First-principles data

rutile SnO2 [P42/mnm] / GW (G0W0 from LDA) / calculated energy band gap: 2.71 eV; vs experiment: band gap = 3.7 eV (rutile)